DFT results

r2SCAN+rVV10 gives MeNH2 adsorbed on Ru(0001), with a quarter layer of O in hcp hollows (2×2) (molecularly adsorbed at 0.99 per nm²) a shortest bond from adsorbate N to surface Ru of 2.21 Å, a largest adsorption-induced change in C-N bond length of 0.015 Å, a largest adsorption-induced change in C-H bond length of -0.010 Å and a largest adsorption-induced change in N-H bond length of 0.007 Å.